Calculated properties

compound, space group, system, method, remark, result
InZnAgS3, No. 8, -, HSE06 hybrid DFT, -, theoretical band-gap energy 1.56 eV
Zn3HgSe3Te, No. 156, -, r2SCAN meta-GGA, -, cell volume per atom 25.8 Å3/atom
BiScSb2Se2Te4, No. 6, (010)-plane biaxial strain: +1.5%, PET-MAD-S 1.6+D3(BJ) (machine-learned potential), -, cell volume per atom 31.3 Å3/atom
In2Ga2AlP5, I-4m2, -, HSE06 hybrid DFT, -, theoretical band-gap energy 2.21 eV
ordered Ta0.5Nb2.5V2, No. 38, -, DFT-LDA, doubtful: it includes the strain energy of another functional's geometry, excess enthalpy over a mechanical mixture of I4/mmm Ta3V2 and I4/mmm Nb3V2 2.541 meV atom⁻¹
Ca2Ga4Se3S5, Pm, -, r2SCAN meta-GGA, -, average bond length from S to its 2 closest atoms 2.299 Å; average bond length from Se to its 2 closest atoms 2.410 Å
Al3NiPtRu, No. 99, -, SevenNet-l3i5 (machine-learned potential), -, formation energy -0.82 eV/atom
Al3Ni2, Immm, -, HSE06 hybrid DFT, doubtful: it relaxed to a cell whose proportions differ from the given one's by over 8%, density of states N(E) averaged over approximately EF ± 0.2 eV 0.278 states/eV per atom
GaTi3C, No. 63, "ε_[001] = -0.8%, uniaxial", AM05, -, density of states N(E) averaged over approximately EF ± 0.2 eV 0.701 states/eV per atom
BaSiO3, R-3m, -1.5% uniaxial strain along [1-100], AM05, -, cell volume per atom 11.7 Å3/atom
Al2GaB2N5, No. 44, pressure: 2 GPa, DFT (PBEsol), -, cell volume per atom 8.5 Å3/atom
InNiRuSc, No. 216, -, BLYP, -, density of states N(E) averaged over approximately EF ± 0.2 eV 0.415 states/eV per atom; average band velocity magnitude at EF 3.456 10⁵ m/s